crystal  symmetry  system  method  remark  formation energy E_f [eV]
hafnium tungsten titanium carbide Hf2WTiC4  R3m, rhombohedral  neutral vacant C site (Va_C) (next to 3 Hf and 3 Ti), 32-atom cell, μ_i = μ_i(pure element)  PET-OMAD-S (machine-learned potential)  -  1.10
Ga4AsSb3  P-4m2, tetragonal  neutral vacant As site (Va_As), 32-atom cell, μ_i = μ_i(pure element)  GGA-PBEsol  -  2.78
Ca6ZnAl intermetallic  C2/m, monoclinic  neutral vacant Zn site (Va_Zn), 32-atom cell, μ_i = μ_i(pure element)  r²SCAN  -  0.89
MoCoPt14 intermetallic  P4/mmm, tetragonal  neutral vacant Pt site (Va_Pt) (site 5 of 5), 32-atom cell, μ_i = μ_i(pure element)  r2SCAN+rVV10  doubtful: it includes the strain energy of another functional's geometry  1.51
Fe2CoPt  I-4m2  neutral Fe vacancy (site 2 of 2), 36-atom cell, from the pure elements  r²SCAN  -  1.33
Ta2Nb3VC3  P3m1  neutral V vacancy, 36-atom cell, from the pure elements  HSE  doubtful: it includes the strain energy of another functional's geometry  4.93
Ga3Al4As6Sb  Imm2  neutral Ga-on-Al antisite (site 1 of 4), 28-atom cell, from the pure elements  vdW-DF-cx  doubtful: it includes the strain energy of another functional's geometry  0.34
Hg3ZnS2Se2  Cmm2, orthorhombic  neutral vacant Zn site (Va_Zn), 32-atom cell, μ_i = μ_i(pure element)  SevenNet-l3i5 (machine-learned potential)  -  2.31
sodium lithium iridium chloride Na2LiIrCl6  R3, rhombohedral  neutral vacant Ir site (Va_Ir), 40-atom cell, μ_i = μ_i(pure element)  GGA-PBEsol  -  3.10
tungsten titanium molybdenum telluride W2TiMoTe8  P-6m2, hexagonal  neutral vacant W site (Va_W), 36-atom cell, μ_i = μ_i(pure element)  rVV10  -  2.41
In3Ga3P4As2  Pmm2, orthorhombic  neutral vacant In site (Va_In) (next to 4 P), 24-atom cell, μ_i = μ_i(pure element)  DFT-LDA  doubtful: it includes the strain energy of another functional's geometry  4.36
HfZrCTe  P-3m1, trigonal  neutral Te-on-Hf antisite (Te_Hf), 32-atom cell, μ_i = μ_i(pure element)  SevenNet-0 (machine-learned potential)  -  4.02
LaPdCuZn intermetallic  R3m, rhombohedral  neutral vacant Cu site (Va_Cu), 32-atom cell, μ_i = μ_i(pure element)  HSE  doubtful: it includes the strain energy of another functional's geometry  0.45
Ba3Sc2TaO9  P-3m1  neutral Sc-on-Ba antisite (site 1 of 2), 30-atom cell, from the pure elements  r²SCAN  -  -1.91
potassium sodium chromium hydride K2NaCrH6  Fm-3m, cubic  neutral Cr self-interstitial (Cr_i), 30-atom cell, μ_i = μ_i(pure element)  PET-OMat-S+D3(BJ) (machine-learned potential)  doubtful: the cell, or its vacuum, may be too small for this result  3.55
Ta3Ir5 intermetallic  Cmmm, orthorhombic  neutral vacant Ir site (Va_Ir) (site 1 of 3), 32-site supercell, μ_Ir at the Ir-rich limit  DFT-LDA  doubtful: it includes the strain energy of another functional's geometry  2.84
Sr2MgIr3Sb4  P-4m2  neutral Sb vacancy (site 1 of 3), 30-atom cell, from the pure elements  rMS-RPBEl  doubtful: it includes the strain energy of another functional's geometry  2.75
Hg4SSe2Te  I-42m, tetragonal  neutral Hg-on-Se antisite (Hg_Se), 32-atom cell, μ_i = μ_i(pure element)  r2SCAN+D4  -  2.04
BaZnS2O8  P-3  neutral O vacancy (4-fold site), 36-atom cell, from the pure elements  vdW-DF-C09  -  3.07
strontium calcium zinc arsenide SrCaZn2As3  P-1, triclinic  neutral Zn-on-As antisite (Zn_As) (7-fold site), 28-atom cell, μ_i = μ_i(pure element)  rev-vdW-DF2  doubtful: it includes the strain energy of another functional's geometry  2.13
In7GaSe8  -  neutral In vacancy (site 1 of 3) in a sheet, 32-atom cell, from the pure elements  r2SCAN+D3(BJ)-ATM  doubtful: it includes the strain energy of another functional's geometry  3.33
Cd3Zn3TeS3Se2  Cm, monoclinic  neutral vacant Cd site (Va_Cd) (next to 1 S and 3 Se), 36-atom cell, μ_i = μ_i(pure element)  HSE  doubtful: it includes the strain energy of another functional's geometry  4.24
lambda-manganese(IV) oxide  -  neutral vacant Mn site (Va_Mn), 24-site supercell, μ_O at the O-rich limit  r²SCAN  not the ground state  3.86
Nb2Ru  I4/mmm  neutral N interstitial, 27-atom cell, Ru-rich  PET-MAD-S 1.6 (machine-learned potential)  -  -1.69